According to DD-r2SCANH, tetragonal Sn2CaSrO6 (#123) (lattice parameters set to BaCaSn2O6 values) has a theoretical direct band gap of 4.220 eV.
At the PBEsol level, trigonal Fe4NbTa (#164) (remark: doubtful) shows a net spin moment of 0.14 μB per atom.
At the LDA level, FeOI (P2/c) shows a net spin moment of 0.00 μB per atom.
At the PET-OMat-S (machine-learned potential) level, La2Ir3CuAl4 (P-4m2) shows a single-crystal elastic constant C44 of 21.13 GPa, a Voigt-Reuss-Hill Poisson ratio ν_VRH of 0.449, a polycrystalline P-wave velocity of 3.801 km/s, a transverse wave speed c_T in a polycrystalline solid of 1.161 km/s and a θ_D from the mean sound velocity of 147.3 K.
At the HSE06 level, trigonal ReMoNb2Se8 (#156) (remark: doubtful: it includes the strain energy of another functional's geometry) shows an E_f of -0.70 eV/atom.
At the PET-OMat-S (machine-learned potential) level, tetragonal FeNb5 (#123) shows a volume of 17.1 Å³ per atom.
According to LDA (VWN), cubic tantalum ditelluride (#205) has a near-Fermi-level density of states (DOS, window half-width ≈ 0.4 eV) of 1.253 states/eV per atom.
According to SG4, trigonal ZrLiCsF6 (#149) (+1.5% equibiaxial strain in (0001)) has a hole effective mass m_h* harmonically averaged over directions of 2.952 m_e.